the orthorhombic Zn₂SnO₄(010) [spinel (110)]/tetragonal AlInAs₂(112) [zincblende (110)] interface was studied in r²SCAN+rVV10, where its ideal work of separation equals 2.12 J/m^2, its closest atomic contact across the interface equals 1.76 angstrom and its interfacial dipole energy equals -0.39 eV.
Within r²SCAN+rVV10, the cubic CoSi₂(111)/tetragonal AgGaS₂(110) interface (remark: this method failed a lab check: work of separation) is found to have an ideal work of separation of 1.22 J/m^2.
Within r²SCAN+rVV10, Pmc21 AlGaN2(010) [wurtzite (10-10)] on C2/c LaNbO4(110) is found to have an ideal work of separation of 1.24 J/m^2, a closest atomic contact across the interface of 1.91 angstrom and an interfacial dipole energy of 1.92 eV.
Within r²SCAN+rVV10, the hexagonal CdSe(10-10)/trigonal BaMg₂Sb₂(0001) interface is found to have an ideal work of separation of 0.68 J/m^2, a closest atomic contact across the interface of 2.57 angstrom and an interfacial dipole energy of 1.29 eV.
Within r²SCAN+rVV10, the orthorhombic BaMgF₄(010)/chalcopyrite CuAlTe₂(110) interface is found to have an ideal work of separation of 0.63 J/m^2, a closest atomic contact across the interface of 1.82 angstrom and an interfacial dipole energy of -1.48 eV.
the tetragonal Ti₂N(210)/rock-salt PaAs(100) interface was studied in r²SCAN+rVV10, where its ideal work of separation equals 2.71 J/m^2, its closest atomic contact across the interface equals 2.59 angstrom and its work function of Ti₂N minus that of PaAs equals 0.66 eV.
the hexagonal V₂AlC(0001)/hexagonal WSe₂(0001) interface was studied in r²SCAN+rVV10 (remark: this method failed a lab check: work of separation), where its ideal work of separation equals 1.51 J/m^2.
the tetragonal CoSn₂(110)/α-W(110) interface was studied in r²SCAN+rVV10, where its ideal work of separation equals 3.39 J/m^2, its closest atomic contact across the interface equals 2.44 angstrom and its work function of CoSn₂ minus that of W equals -0.57 eV.
Fm-3m Pd(100) on I4/mmm Ba2ZnN2(001) was studied in r²SCAN+rVV10 (remark: this method failed a lab check: work of separation), where its ideal work of separation equals 1.61 J/m^2.
Within r²SCAN+rVV10, Pm-3m NdZn(100) on P21 HfZrO4(001) [ferroelectric hafnia (100)] (remark: this method failed a lab check: work of separation) is found to have an ideal work of separation of 2.51 J/m^2.
Within r²SCAN+rVV10, C2/m NbAs2(20-1) on Pna21 BiInO3(100) (remark: this method failed a lab check: work of separation) is found to have an ideal work of separation of 1.53 J/m^2.
Within r²SCAN+rVV10, Ca-ended CaZrO₃(010) covered by NiAl(110) (remark: this method failed a lab check: a work of adhesion's change between two substrates) is found to have an ideal work of separation of 1.25 J/m^2, a work of adhesion (limited to the metal's work of cohesion) of 1.25 J/m^2 and a contact angle of 112 °.